{"formula": "NaLiC2", "sg": "C2/c", "xc": "PET-OMat-S (machine-learned potential)", "volume [Å³/atom]": 15.1}
{"formula": "NaCrN2", "sg": "I-42d", "case": "+0.8% biaxial strain in the (001) plane", "xc": "GGA-PBE", "strain normal to the (001) plane [%]": -0.922}